First-principles data

When Au_6/F-TiN(111) (full F layer on the next N sites) (lowest heaped or upright form) is calculated with r²SCAN+rVV10 (remark: an idealized termination), the shortest Au-Au distance within the cluster is 2.59 Å, the shortest distance to a surface F atom is 2.85 Å, the net Bader charge on the cluster is 0.06 e, the net Hirshfeld spin moment on the cluster is 0.0 μB and the adhesion energy against the free cluster frozen in this shape (positive if bound) is 0.74 eV.

We ran PBEsol on a 2-atom Au cluster on bare RuO2(110) (lowest heaped or upright form) (remark: the slab's magnetism may be an artefact) and found that its shortest Au-Au distance within the cluster is 2.46 Å, its shortest distance to a surface O atom is 2.16 Å, its net Bader charge on the cluster is 0.07 e, its net Hirshfeld spin moment on the cluster is 0.0 μB and its adhesion energy against the free cluster frozen in this shape (positive if bound) is 1.40 eV.